DFT results

## rutile GeO2 (P42/mnm, no. 136), vacancy-vacancy pair (Vac_{O}–Vac_{O}), in its lowest form at each charge
DD-r2SCAN results
remark: not checked against measurements
relaxation volume ΔV_rel of the +1 charge state, Fermi energy at the valence band edge: 4.0 Å^3
ΔV_rel (q = +1, E_F = E_C): 12.3 Å^3

## formation of neutral F and a weakly bound [SnF3(thf)]⁻ fragment cluster by DEA to SnF4(thf) in the gas phase, thf: tetrahydrofuran
PBE0-D3(BJ)//ωB97X-D3(BJ) results
remark: not checked against measurements
0 K thermochemical threshold energy: 0.93 eV

## amorphous In-Ga mixed oxide with a molar In-to-Ga ratio of 3:1, O atom (neighbours Ga at 1.88 Å (which has 4 O), Ga at 1.94 Å (5 O), In at 2.12 Å (5 O); 2.93 Å from the defect) at an O vacancy (charge 0; the missing O was bonded to 3 In and 1 Ga; nearest metals Ga at 1.6 Å, In at 1.9 Å, In at 2.4 Å, In at 2.5 Å and In at 3.7 Å), 1 eV broadening, energy scale calibrated to ZnO's measured peak
r2SCAN with a full core hole results
remark: such values missed their lab check; a learned potential made the glass
rising-edge energy at 0.25 Mb in the O K-edge absorption spectrum: 531.44 eV
spectral centroid E_c of the oxygen K-edge absorption in the range 528 to 548 eV: 539.17 eV
O K-edge XAS peak position (1st of 5 peaks): 532.9 eV
absorption peak position E_peak at the O K edge (peak 2 of 5): 534.7 eV
E_peak (O K-edge absorption, peak 3 of 5): 539.7 eV
O K-edge XANES peak energy (peak 4 of 5): 541.6 eV

## one Na atom on free-standing graphene with a six-atom hole (one ring) whose 6 rim atoms are replaced by N, where it lands
r2SCAN+rVV10 results
remark: this method missed its lab check
normal distance to the central plane of the 2D layer: 0.00 Å